Computed values

Crystal  Space group  Theory  Electronic DOS at the Fermi energy [per eV per atom]
Ni2P5O15  P2/c  r2SCAN+U  0.34
Y4CoAl  C2/c  r2SCAN  0.76
Ni2Pt2Cu3  C2/m  r2SCAN  0.66
HfCuSiAs  P4/nmm  r2SCAN  0.15
manganese(II) chromate  P2/c  r2SCAN+U  0.095
Ti2Cu3Ga3  Pmmm  r2SCAN  0.60
HfNbZn2  P4/mmm  r2SCAN  0.51
Pd4GaSi  Pnma  r2SCAN  0.31
NdPtSb  P63mc  r2SCAN  0.25
Ca2MgPt7P3  I-4m2  r2SCAN  0.27
Sc2ZrPdCu2Al3  Amm2  r2SCAN  0.68
KNiTc2O8  C2/m  r2SCAN+U  0.27
Cu5Al  Amm2  r2SCAN  0.26
CaZnGa6  P4/mmm  r2SCAN  0.22
Y4ZnSe3  I4/mmm  r2SCAN  0.34
Ba2Au5Ga5  Amm2  r2SCAN  0.27